Simulation summary

r2SCAN+rVV10 predicts that a free-standing ZrO2 slab (parent phase: polar orthorhombic Pca21, orientation: (011), cation layers: 8) (polar along c, each face carrying 3 NH in place of 3 O per 38 Å²) (remark: not checked against measurements; sensitive to the arrangement of H) has a vacuum level at the polarization's positive face minus that at its negative face of -0.45 eV. r2SCAN on r2SCAN+rVV10 geometries predicts that a free-standing HfO2 slab (parent phase: polar orthorhombic Pca21, orientation: (001), cation layers: 6) (bulk polarization along c, 1×2 supercell, F⁻ bound to the positive termination and F in place of O on the negative one, 1 of each per 52 Å² cell) (remark: not checked against measurements) has a vacuum level at the polarization's positive face minus that at its negative face of 0.44 eV. r2SCAN+rVV10 predicts that a free-standing Hf0.5Zr0.5O2 slab (parent phase: polar orthorhombic Pca21, orientation: (101), cation layers: 8) (polar axis c, Hf and Zr in alternating planes, +1.5% biaxial strain, 1 × (OH⁻ on the positive face and H⁺ on the negative face) per 38 Å² cell) (remark: not checked against measurements; sensitive to the arrangement of H) has a vacuum level at the polarization's positive face minus that at its negative face of 1.52 eV.